Simulation summary

r²SCAN predicts that SrCu4Si2 (I4/mcm, tetragonal) has a plasma energy of 4.92 eV, a root mean square (RMS) electron velocity on the Fermi surface of 7.07 ×10⁵ m/s, a product of electrical resistivity ρ and carrier mean free path λ of 15.4 ×10⁻¹⁶ Ω m², a smallest principal plasma frequency of 4.68 eV, a maximum plasma energy ħω_p of 5.38 eV and a resistivity–mean free path product along the best axis of 12.7 ×10⁻¹⁶ Ω m².
r²SCAN gives LaFe4Al (Cmmm, orthorhombic) a La 5d partial density of states at the Fermi level per eV per La atom of 0.43, a La 4f partial density of states at the Fermi level per eV per La atom of 0.063, a Fe 3d partial density of states at the Fermi level per eV per Fe atom of 0.59 and an Al 3p partial density of states at the Fermi level per eV per Al atom of 0.21.
r²SCAN gives MgPtZn (Imma, orthorhombic) a worst-axis ρ_0λ of 26.9 ×10⁻¹⁶ Ω m².
r²SCAN predicts that SrAu2ZnGa2 (P-3m1, trigonal) has a reflectance at a wavelength of 450 nm of 56 %, a reflectance at a wavelength of 550 nm of 65 %, a reflectance at a wavelength of 633 nm of 64 % and a reflectance at a wavelength of 650 nm of 63 %.
r²SCAN predicts that NaPuF5 (P-1, triclinic) has a conduction-band effective mass along a of 8.2 mₑ.
r²SCAN predicts that Sr2Au5Sn2 (C2/m, monoclinic) has an average QTAIM charge of Sr of 1.44 e, an average QTAIM charge of Au of -0.78 e and an average QTAIM charge of Sn of 0.51 e.
r²SCAN predicts that V2GaN MAX phase has a magnitude of e²qQ/h at the Ga site of 56.2 MHz, a highest nuclear quadrupole resonance frequency of gallium of 28.2 MHz, a principal component of the electric field gradient at the nitrogen site of 0.38 ×10²¹ V/m², an EFG asymmetry parameter η at the N site of 0.25, a magnitude of e²qQ/h at the N site of 0.189 MHz and a highest nuclear quadrupole resonance frequency of nitrogen of 0.154 MHz.
r²SCAN predicts that NaLuPdO3 (C2/m, monoclinic) has a V/N of 12.8 A^3/atom.
r²SCAN+rVV10 predicts that Ba2Rh2SnSi (P4mm, tetragonal) has an imaginary part of the interband dielectric function at 0.5 eV of 16, an imaginary part of the interband dielectric function at 0.75 eV of 26, an imaginary part of the interband dielectric function at 1 eV of 27, an imaginary part of the interband dielectric function at 1.25 eV of 23, an imaginary part of the interband dielectric function at 1.5 eV of 15 and an imaginary part of the interband dielectric function at 2 eV of 11.
r²SCAN predicts that Ni5Al6 (Immm, orthorhombic) has a worst-axis ρ_0λ of 14.2 ×10⁻¹⁶ Ω m².
r²SCAN+rVV10 predicts that La6PtSe5 (C2/m) has an imaginary part of the interband dielectric function at 3 eV of 3.5 and an imaginary part of the interband dielectric function at 5 eV of 8.8.
r²SCAN+rVV10 gives Ba2SbBr (C2/c) a V/N of 41.6 A^3/atom.